With RPBE ΔSCF on r2SCAN+rVV10 geometries, we obtain for a surface Pt atom (bonded to 9 Pt, and to Cl of the adsorbate; level with the adsorbate-free surface's top heavy atom; one of 4 alike) beside the adsorbed product of the step TaCl5 → TaCl4* + Cl* on bare Pt(111) (coverage 0.94 per nm²) (remark: its lab check passed, but had no case like this; the program warned about the relaxation's electronic state; the product may have lower forms) a Pt 4f7/2 core-level binding energy relative to EF (calibrated against one experimental peak) of 70.97 eV and a Pt 4f7/2 core-level shift with respect to the substrate line of -0.09 eV.
With r²SCAN, we obtain for an In atom (bonded to 4 O and 1 H; to 5 O without the defect; 1.93 Å from the defect) at an O vacancy holding two H (charge +2; as one H on metal and a hydroxyl; the missing O was bonded to 2 In and 1 Ga; nearest metals Ga at 1.8 Å, In at 2.0 Å, In at 2.3 Å, In at 3.2 Å and In at 3.5 Å) in amorphous oxide with a metal composition of In:Ga:Zn = 10:1:1 (remark: not checked against measurements; a learned potential made the glass; without the cell's charged background, about 0.2 eV higher per unit of positive charge; with the core hole its sign may differ) an initial-state contribution to the In 1s binding energy shift from the average over In atoms in the defect-free film of 0.30 eV and an In 1s BE shift (initial state only, same atom, defective minus pristine) of 0.43 eV.
With PBEsol (partly with r2SCAN force constants) + T-matrix, we obtain for N substituting for O (N(O)) in monoclinic HfO2 (P2_1/c, no. 14) (threefold O site, charge +4, 1 unpaired electron(s), N relaxed off-site into an interstitial-plus-vacancy-like configuration) (remark: not checked against measurements; the defect's scattering is probably a little low; a charged defect's resonance can depend on the cell's size; leaves out scattering by the defect's spin or reorientation; the host's anharmonic force constants fit less well than usual) a lowest resonance frequency in phonon scattering from the phase shifts, including broad resonances of 5.0 THz.
With BEEF-vdW on rescaled rev-vdW-DF2 geometries, we obtain for Zn in place of one Si atom 0.3 Å below the Si-terminated C49-TiSi2(021) surface (axes a < c < b) (remark: the same calculation in rev-vdW-DF2 missed its lab check on pure metals; the real surface would probably be partly covered by its own adatoms) a ΔE_sub (Zn from Zn(s), Si to Si(s)) of 0.33 eV and a segregation energy ΔE_seg referenced to a like site 5.1 Å beneath the surface (negative values favour this site) of -0.25 eV.
Calculations on α-phase Ga2O3 (R-3c) where W occupies 1.56% of the Ga sites, dopant density 6.5 × 10²⁰ cm⁻³ (neutral dopants arranged periodically, fixed undoped r2SCAN cell, without spin-orbit interaction) with LAK on r2SCAN geometries (remark: not checked against measurements; one dopant per cell can't show mixed charge states) yield a number of free carriers each dopant contributes to the host bands of 0.00.
Calculations on an O atom (bonded to 1 Ga at 1.84 Å, 2 Zn at 1.95 to 2.05 Å and 1 In at 2.21 Å; 3.0 Å from the defect's centre; 4.1 Å into the amorphous InGaZn4O7 from the interface) at C on O's site with added H (charge 0; spin moment 1 μB; 1.4 Å into the amorphous InGaZn4O7 from the interface) in a stack of amorphous Al2O3 on amorphous InGaZn4O7 with r2SCAN ΔSCF on HSE06 geometries (remark: atoms' shifts narrowly missed their lab check; one small model of the interface; the mean of any spin-split line; includes a wider rearrangement of the stack; atoms move off their sites) yield an O 1s chemical shift from the average binding energy in the bulk-like region of the amorphous InGaZn4O7 in the absence of the defect of 0.42 eV.
With r2SCAN with HSE06 band edges, we obtain for P on O's site in MgAl2O4 spinel (Fd-3m) (with the pure elements as reservoirs) (remark: not checked against measurements) a defect formation energy at mid-gap of 9.65 eV and a q minimizing the formation energy E_f(q) at EF = Eg/2 above the VBM of 0.00 e.
With r2SCAN+rVV10//rev-vdW-DF2, we obtain for O(ads) on Rh(211) predosed with O to 7.9 atoms per nm² (surface cell area 1.78 nm²) (remark: the same calculation in rev-vdW-DF2 missed its lab check on clean surfaces; the layer rearranges into a higher form than its reference, and a lower one may exist; the slab's lower magnetic state isn't used; the clean surface's cell may differ in width) a ΔΔE_ads vs. clean surface (positive = weaker binding) of 0.83 eV.